{"formula": "Co3AuSb12", "sg": "R-3", "xc": "DFT (PBEsol)", "density of electronic states g(E) within roughly 0.4 eV on either side of the Fermi level [states/eV per atom]": 0.433}
{"formula": "V6WGe", "sg": "Amm2, orthorhombic", "case": "neutral antisite Ge on the vanadium sublattice (Ge_V) (site 1 of 4), 32 atoms per supercell, pure elements as reference", "xc": "HSE06 hybrid DFT", "remark": "doubtful: it includes the strain energy of another functional's geometry", "defect formation enthalpy ΔH_f [eV]": -1.50}